Calculated properties

With SevenNet-0 (machine-learned potential), we obtain for MgY2Ge2 (P4/mbm) (+3% biaxial strain in the (100) plane) an energy relative to the unstrained structure of 11.65 meV/atom and an average in-plane stress (tensile positive) of 2.717 GPa.